First-principles data

Crystal, Case, Theory, Remark, Intrinsic coercive field from the path's steepest slope (forward) [MV/cm], Intrinsic coercive field from the path's steepest slope (backward) [MV/cm]
"wurtzite Al0.67Sc0.33N doped with Ti (12.5% of cation sites), charge-compensated by cation vacancies (4.17% of cation sites)", "zero external stress, single Al24Sc16Ti6N48 SQS cell, concerted ferroelectric switching via layered hexagonal geometry", r²SCAN+rVV10, this method missed its lab check; real films switch at far lower fields, 4.4, 3.7